Simulation summary

With PBEsol, we obtain for InAsO4 in I4_1/amd a bulk modulus B of 141 GPa.
With EAM (force field), we obtain for Ag4Al in I4/m a bulk modulus B of 98 GPa.
With r²SCAN, we obtain for YNiAlGa in Cmc2_1 a bulk modulus B of 98 GPa.
With HSE06, we obtain for SrCaB4C4 in I422 a bulk modulus B of 139 GPa.
Calculations on In3Bi3Te2Se4 in P1 with r²SCAN yield a bulk modulus B of 21 GPa.
Calculations on InGa2BP4 in Amm2 with PBEsol yield a bulk modulus B of 86 GPa.
With PBEsol, we obtain for HfSb2 in I4/mcm a bulk modulus B of 100 GPa.
With PET-MAD-S 1.6 (machine-learned potential), we obtain for Cu2SiTe4 in I-42m a bulk modulus B of 35 GPa.
Calculations on AgCuIn2TeS3 in Cm with PET-MAD-S 1.6 (machine-learned potential) yield a bulk modulus B of 56 GPa.
With r²SCAN, we obtain for LaYbSeS2 in Cmc2_1 a bulk modulus B of 75 GPa.
Calculations on MgCuP in P4/nmm with PBEsol yield a bulk modulus B of 100 GPa.
Calculations on Cd4HgTe5 in I-4m2 with Stillinger-Weber (force field) yield a bulk modulus B of 43 GPa.